First-principles data

| crystal | case | theory | remark | result |
|---|---|---|---|---|
| gaseous SiEt2Cl | name: chlorodiethylsilicon | CCSD(T)//ωB97X-D3(BJ) | - | electron affinity E(optimized neutral) − E(optimized anion) 1.65 eV |
| gaseous InH3(NHMe2) | name: (dimethylamine)trihydridoindium | ωB97M-V//ωB97X-D3(BJ) | not checked against measurements; the ion is at best metastable; a dipole-bound anion wouldn't show in this basis | adiabatic electron affinity (optimised anion fragmented but still loosely held together) -0.10 eV |
| gaseous ZrCl2(NHtBu) | name: (tert-butylamido)dichlorozirconium | ωB97M-V//ωB97X-D3(BJ) | not checked against measurements | electron affinity E(optimized neutral) − E(optimized anion) 0.86 eV |
| gaseous CF2Br2 | name: dibromodifluoromethane | CCSD(T)//ωB97X-D3(BJ) | not checked against measurements | electron affinity E(optimized neutral) − E(optimized anion) 1.13 eV; VDE (anion) 2.77 eV |
| gaseous InCl(OSiH3) | name: chloro(siloxo)indium | ωB97M-V//ωB97X-D3(BJ) | not checked against measurements | electron affinity E(optimized neutral) − E(optimized anion) 3.32 eV |
| gaseous CH2Cl2 | name: dichloromethane | r²SCAN-D4//ωB97X-D3(BJ) | not checked against measurements | adiabatic electron affinity (optimised anion fragmented but still loosely held together) 0.79 eV; VDE of the anion (dissociated into weakly bound fragments) 3.57 eV |
| gaseous CF2CHO | - | ωB97M-V//ωB97X-D3(BJ) | not checked against measurements | electron affinity E(optimized neutral) − E(optimized anion) 1.66 eV |
| gaseous TiBr2 | name: titanium dibromide | r²SCAN-D4//ωB97X-D3(BJ) | not checked against measurements; a ground state's spin is unsure | electron affinity E(optimized neutral) − E(optimized anion) 1.53 eV; VDE (anion) 1.76 eV |
| gaseous SO2H2 | name: dihydridodioxosulfur | CCSD(T)//ωB97X-D3(BJ) | the ion is at best metastable; a dipole-bound anion wouldn't show in this basis | electron affinity E(optimized neutral) − E(optimized anion) -0.16 eV |
| gaseous GaMe2(NC4H8) | name: dimethyl(pyrrolidino)gallium | r²SCAN-D4//ωB97X-D3(BJ) | not checked against measurements; the ion is at best metastable | electron affinity E(optimized neutral) − E(optimized anion) -0.02 eV; VDE (anion) 0.73 eV |
| gaseous ZrMeCl2 | name: dichloro(methyl)zirconium | B2GP-PLYP-D3(BJ)//ωB97X-D3(BJ) | not checked against measurements; a ground state's spin is unsure | electron affinity E(optimized neutral) − E(optimized anion) 1.07 eV; VDE (anion) 1.12 eV |
| gaseous Si(tBu)F3 | name: (tert-butyl)trifluorosilane | PBE0-D3(BJ)//ωB97X-D3(BJ) | this method's mean absolute error is over its lab check's limit; the ion is at best metastable; a dipole-bound anion wouldn't show in this basis | electron affinity E(optimized neutral) − E(optimized anion) -0.76 eV |
| gaseous SeEt2 | name: diethylselenium | ωB97M-V//ωB97X-D3(BJ) | not checked against measurements; the ion is at best metastable | adiabatic electron affinity (optimised anion fragmented but still loosely held together) -0.64 eV; VDE of the anion (dissociated into weakly bound fragments) 1.91 eV |
| gaseous FeI2(CO)2 | name: dicarbonyldiiodoiron | B2GP-PLYP-D3(BJ)//ωB97X-D3(BJ) | not checked against measurements; a ground state's spin is unsure; spin-contaminated | electron affinity E(optimized neutral) − E(optimized anion) 2.82 eV |
| gaseous GaMe2(nPr) | name: dimethyl(propyl)gallium | B2GP-PLYP-D3(BJ)//ωB97X-D3(BJ) | not checked against measurements; the ion is at best metastable | electron affinity E(optimized neutral) − E(optimized anion) -0.13 eV; VDE (anion) 0.64 eV |
| gaseous CH | name: methylidyne | r²SCAN-D4//ωB97X-D3(BJ) | this method's mean absolute error is over its lab check's limit | electron affinity E(optimized neutral) − E(optimized anion) 1.53 eV |
| gaseous WCp2H2 | name: bis(cyclopentadienyl)dihydridotungsten | ωB97M-V//ωB97X-D3(BJ) | not checked against measurements; the ion is at best metastable | electron affinity E(optimized neutral) − E(optimized anion) -0.77 eV; VDE (anion) 0.71 eV |
| gaseous Al(NMe2)3 | name: tris(dimethylamido)aluminium | r²SCAN-D4//ωB97X-D3(BJ) | not checked against measurements; the ion is at best metastable | electron affinity E(optimized neutral) − E(optimized anion) -0.01 eV; VDE (anion) 0.72 eV |
| gaseous Ti(allyl)Cl2 | name: (allyl)dichlorotitanium | ωB97M-V//ωB97X-D3(BJ) | not checked against measurements; a ground state's spin is unsure | electron affinity E(optimized neutral) − E(optimized anion) 1.48 eV |
| gaseous CH3CH2CH2CO2 | - | ωB97M-V//ωB97X-D3(BJ) | not checked against measurements | electron affinity E(optimized neutral) − E(optimized anion) 3.31 eV |
| gaseous GaMe2(nBu) | name: butyldimethylgallium | ωB97M-V//ωB97X-D3(BJ) | not checked against measurements; the ion is at best metastable | electron affinity E(optimized neutral) − E(optimized anion) -0.13 eV; VDE (anion) 0.65 eV |
| gaseous CF2Cl2 | name: dichlorodifluoromethane | B2GP-PLYP-D3(BJ)//ωB97X-D3(BJ) | not checked against measurements | adiabatic EA (large bond elongation in the anion) 0.70 eV; vertical electron detachment energy of the strongly stretched anion 3.01 eV |
| gaseous Zr(NH2)2(NMe2)2 | name: diamidobis(dimethylamido)zirconium | ωB97M-V//ωB97X-D3(BJ) | not checked against measurements; more diffuse functions might bind the anion more; the ion is at best metastable | electron affinity E(optimized neutral) − E(optimized anion) -0.51 eV; VDE (anion) 0.18 eV |
| gaseous AlMe2(OEt) | name: ethoxodimethylaluminium | B2GP-PLYP-D3(BJ)//ωB97X-D3(BJ) | not checked against measurements; the ion is at best metastable | electron affinity E(optimized neutral) − E(optimized anion) -0.12 eV; VDE (anion) 0.68 eV |
| gaseous SiMe(SiMe3) | name: methyl(trimethylsilyl)silicon | ωB97M-V//ωB97X-D3(BJ) | not checked against measurements | electron affinity E(optimized neutral) − E(optimized anion) 1.04 eV |
| gaseous TeHMe | name: hydrido(methyl)tellurium | CCSD(T)//ωB97X-D3(BJ) | not checked against measurements; the ion is at best metastable | adiabatic electron affinity (optimised anion fragmented but still loosely held together) -0.08 eV; VDE of the anion (dissociated into weakly bound fragments) 2.10 eV |
| gaseous (CH3)2CHNCHNC(CH3)2 | - | ωB97M-V//ωB97X-D3(BJ) | not checked against measurements; the ion is at best metastable | electron affinity E(optimized neutral) − E(optimized anion) -0.13 eV |